DFT results

| compound | symmetry | case | functional | result |
|---|---|---|---|---|
| CuTiZr | #107 | at the lattice parameters of HfZrCu | WC | computed electronic band gap 0.00 eV |
| Br12PtRb4Sn | #164 | - | HSE | computed lowest direct band-gap energy E_dir 2.439 eV |
| Al2CoRu | #123 | +1% uniaxial strain parallel to [110] | PET-OMat-S (machine-learned potential) | V/N 12.7 A^3/atom |
| GaSc3N4 | P-43m | - | PET-OMat-S (machine-learned potential) | shear modulus (VRH average) 50.61 GPa; isotropic Young's modulus in the Voigt–Reuss–Hill (VRH) scheme 135.9 GPa; elastic stiffness coefficient c11 186.8 GPa; elastic stiffness coefficient c12 122.3 GPa; elastic stiffness coefficient c44 68.46 GPa; Poisson's ratio (Voigt–Reuss–Hill average) 0.343 |